Calculated properties

optB88-vdW run on WSeTe (space group P63mc), -0.75% biaxial strain in the (0001) plane finished: strain energy Es = 1.529 meV per atom, average in-plane stress (σxx + σyy)/2 (tensile > 0) = -1.369 GPa
MACE-MPA-0 (machine-learned potential) run on TaWN2 (space group Pmm2, orthorhombic), +1.5% (001) biaxial strain, out-of-plane dimension fixed finished: strain energy Es = 13.45 meV per atom, average in-plane stress (σxx + σyy)/2 (tensile > 0) = 13.03 GPa
EAM (force field) run on CoAg2Al (space group P3m1, trigonal), -0.75% [11-20] uniaxial strain finished: strain energy Es = 0.357 meV per atom, uniaxial stress (+ tensile, − compressive) = -0.989 GPa
MACE-MPA-0 (machine-learned potential) run on alpha-Sn (space group Fd-3m, cubic), +1% (001) biaxial strain, out-of-plane dimension fixed finished: strain energy Es = 1.718 meV per atom, average in-plane stress (σxx + σyy)/2 (tensile > 0) = 0.751 GPa
PET-OMat-S (machine-learned potential) run on MnFe3 (space group P2/m, monoclinic), +3.38% shear, axes [001] and [010] finished: strain energy Es = 4.190 meV per atom, shear stress component = 3.556 GPa
PET-OMat-S (machine-learned potential) run on Fe4Co3Pt (space group P4/mmm), +2% biaxial strain in the (100) plane finished: strain energy Es = 2.173 meV per atom, average in-plane stress (σxx + σyy)/2 (tensile > 0) = 1.648 GPa
PET-MAD-S 1.6 (machine-learned potential) run on CuInSn2P4 (space group I-4, tetragonal), +2.4% uniaxial deformation along [001], cell otherwise fixed finished: strain energy Es = 4.048 meV per atom, uniaxial stress (+ tensile, − compressive) = 2.285 GPa
GGA-PBEsol run on SnSiO4 (space group I-4, tetragonal), +1% (110) biaxial strain, out-of-plane dimension fixed finished: strain energy Es = 0.150 meV per atom, average in-plane stress (σxx + σyy)/2 (tensile > 0) = 0.464 GPa
MACE-MPA-0 (machine-learned potential) run on Mn6RuPtN2 (space group P4/mmm, tetragonal), +1.5% (001) biaxial strain, out-of-plane dimension fixed finished: strain energy Es = 5.011 meV per atom, average in-plane stress (σxx + σyy)/2 (tensile > 0) = 4.571 GPa
GGA-PBEsol run on LuRe6Sn6 (space group P6/mmm, hexagonal), +2.4% (0001) biaxial strain (remark: doubtful) finished: strain energy Es = 22.88 meV per atom
GFN1-xTB (tight binding) run on SnSi7C8 (space group P3m1, trigonal), +4.5% shear, axes [0001] and [1-100] finished: strain energy Es = 7.269 meV per atom, shear stress component = 4.502 GPa
MACE-MPA-0 (machine-learned potential) run on MgGeO3 (space group R32, rhombohedral), +0.8% (11-20) biaxial strain finished: strain energy Es = 1.258 meV per atom, average in-plane stress (σxx + σyy)/2 (tensile > 0) = 2.478 GPa
PET-MAD-S 1.6 (machine-learned potential) run on HfTiIr2Si4 (space group Pm, monoclinic), -2% [010] uniaxial strain finished: strain energy Es = 1.245 meV per atom, uniaxial stress (+ tensile, − compressive) = -1.324 GPa
CHGNet 0.3.0 (machine-learned potential) run on SiCO4 (space group P2, monoclinic), -2.4% (010) biaxial strain finished: strain energy Es = 7.494 meV per atom, average in-plane stress (σxx + σyy)/2 (tensile > 0) = -4.882 GPa
r2SCAN+D3(BJ) run on C (space group Fd-3m, cubic), -0.5% (111) biaxial strain finished: strain energy Es = 1.388 meV per atom, average in-plane stress (σxx + σyy)/2 (tensile > 0) = -6.662 GPa
PET-MAD-S 1.6 (machine-learned potential) run on Pt4GeSi3 (space group Pm), +1% uniaxial strain along [010] finished: strain energy Es = 0.358 meV per atom, uniaxial stress (+ tensile, − compressive) = 0.850 GPa